First-principles data

## RuGa2 (Fddd)
r²SCAN results
net magnetic moment μ: 0.00 μ_B/atom

## Cs12Cr5O16F7 (C2)
r2SCAN+U results
remark: the magnetic order is undecided
net magnetic moment μ: 0.07 μ_B/atom

## inverse perovskite Sc3AlC
r²SCAN results
net magnetic moment μ: 0.00 μ_B/atom

## BaCd2Bi2 (I4/mmm)
r²SCAN results
net magnetic moment μ: 0.00 μ_B/atom

## Ba2GeS4 (Pnma)
r2SCAN+rVV10 results
net magnetic moment μ: 0.00 μ_B/atom

## AgCoPdCl6 (Cm)
r2SCAN+U results
remark: the magnetic order is undecided
net magnetic moment μ: 0.44 μ_B/atom

## Ca3Co7Ni2B6 (Cmmm)
r²SCAN results
net magnetic moment μ: 0.05 μ_B/atom

## Na10Hg2O7 (C2)
r²SCAN results
net magnetic moment μ: 0.00 μ_B/atom

## dugganite-type Pb3Zn3V2TeO14
r2SCAN+rVV10 results
net magnetic moment μ: 0.00 μ_B/atom

## cubic Li3Bi
r²SCAN results
net magnetic moment μ: 0.00 μ_B/atom

## Cs4CrAgAs3 (P21/m)
r²SCAN results
net magnetic moment μ: 0.00 μ_B/atom

## AgAuI4 (P2_1/c)
optB86b-vdW results
net magnetic moment μ: 0.00 μ_B/atom

## V3Sb2 (R-3m)
GGA-PBEsol results
net magnetic moment μ: 0.00 μ_B/atom

## RuCu4Zn2 (R-3m)
r²SCAN results
net magnetic moment μ: 0.00 μ_B/atom

## CaEu2Cl6 (P-3)
r²SCAN results
net magnetic moment μ: 1.56 μ_B/atom

## Y4Zr3O12 (P1)
r²SCAN results
net magnetic moment μ: 0.00 μ_B/atom

## LaIr2PtIn4 (P4/mmm)
r²SCAN results
net magnetic moment μ: 0.00 μ_B/atom

## Rh2MnGe (I4/mmm)
r²SCAN results
net magnetic moment μ: 1.25 μ_B/atom
measured: Rh2MnGe (L2_1 Heusler, Fm-3m): saturation moment per atom 1.16 μB

## Na4FeI6F (F-43m)
r2SCAN+U results
net magnetic moment μ: 0.00 μ_B/atom

## MgNiO(OH)F (P3m1)
HSE results
net magnetic moment μ: 0.00 μ_B/atom

## Na4LiF5 (Imm2)
r²SCAN results
net magnetic moment μ: 0.00 μ_B/atom

## Pd4SbTe7 (R3)
vdW-DF-cx results
net magnetic moment μ: 0.00 μ_B/atom

## Rb2OsO4 (P-62m)
r²SCAN results
net magnetic moment μ: 0.29 μ_B/atom

## CsLa2CuS4 (C2/m)
r2SCAN+rVV10 results
net magnetic moment μ: 0.00 μ_B/atom

## Au2HfAl (Fm-3m)
r²SCAN results
net magnetic moment μ: 0.00 μ_B/atom

## Bi3O3ClF2 (Aem2)
GGA-PBE results
net magnetic moment μ: 0.00 μ_B/atom

## PbPdO2 (Imma)
GGA-PBE results
net magnetic moment μ: 0.00 μ_B/atom

## NaFeS2 (Cm)
r²SCAN results
net magnetic moment μ: 0.00 μ_B/atom

## KLi2PS4 (I-42m)
HSE results
net magnetic moment μ: 0.00 μ_B/atom

## MnZn2As2 (I-42m)
r2SCAN+rVV10 results
net magnetic moment μ: 0.00 μ_B/atom

## Li3NiFe2F12 (I41md)
r2SCAN+U results
net magnetic moment μ: 0.06 μ_B/atom

## KLiS·3H2O (R3)
r2SCAN+rVV10 results
net magnetic moment μ: 0.00 μ_B/atom